Simulation summary

cotunnite (PbCl2) (Pnma), +1.2% biaxial strain in the (010) plane | rSCAN (remark: doubtful) | mean electron mass 0.62 m_e
GeHfO7Sc2 (Cm, no. 8) | mBJ | mean electron mass 2.37 m_e
Mg2O3Zn (P-3m1, no. 164), +1% biaxial strain in (11-20), no Poisson relaxation | WC | mean electron mass 0.30 m_e
Br4LiSb, 2D sheet | DFT (LDA) | mean electron mass 0.36 m_e
SeTe3Zn4 (P4mm, no. 99) | rev-vdW-DF2 | mean electron mass 0.26 m_e
Ga6P4SbAs (Pm) | LAK (remark: doubtful) | mean electron mass 0.21 m_e
AlGa2InS6 (R3, no. 146) | DFT (r2SCAN) | mean electron mass 0.15 m_e
AgBr (Fm-3m, no. 225), lattice parameters set to AgCl values | WC | mean electron mass 0.18 m_e; vs measured: unstrained AgBr (Fm-3m): electron mass 0.289 m_e
Ge2SbScTe5 (P3m1, no. 156) | DFT (LDA) (remark: doubtful: the gap is so narrow that the bands may be inverted) | mean electron mass 0.19 m_e
ScSb3Se3Te3 (Cm), at 1 GPa | DFT-PBE (remark: doubtful) | mean electron mass 0.33 m_e
IK3S (R3, no. 146) | WC | mean electron mass 0.38 m_e
SSe2Zn3 (Cmc21, no. 36) | GLLB-SC | mean electron mass 0.14 m_e
O6Pb2TiZr (Imm2, no. 44), applied [001]–[010] shear of +0.75% | DFT (r2SCAN) | mean electron mass 0.99 m_e
Cu2InO4Sc (P2/m, no. 10), ε_biax = -0.5% in the (001) plane | DFT-PBE | mean electron mass 0.64 m_e
MgO8SnTa2 (Amm2, no. 38), +1% biaxial strain in (010), no Poisson relaxation | DFT-PBE | mean electron mass 1.07 m_e
Rb2AgSbCl6 (Fm-3m) | LDA (VWN) | mean electron mass 0.34 m_e
Ni3Rb2S4 (Fmmm, no. 69), -0.75% uniaxial deformation along [010] | LAK | mean electron mass 1.07 m_e
HfO4Si (P-6m2, no. 187) | DFT (r2SCAN) | mean electron mass 0.65 m_e
BaO6SrTi2 (P4/mmm, no. 123), +1% uniaxial deformation along [001] | DFT-PBEsol | mean electron mass 0.56 m_e
monoclinic HfO2 (P21/c, no. 14), +2.4% uniaxial deformation along [010] | DFT (r2SCAN) | mean electron mass 1.23 m_e
MoTe6W2, 2D sheet | DFT-PBEsol | mean electron mass 0.43 m_e
O9Pb3Ti2Zr (P4/mmm, no. 123) | DFT-PBE | mean electron mass 0.71 m_e
GaInO6Y2 (P-6m2, no. 187), +1% uniaxial deformation along [1-100] | WC | mean electron mass 0.37 m_e
InGaO3 (R3c), -3% biaxial strain in the (0001) plane | GLLB-SC | mean electron mass 0.25 m_e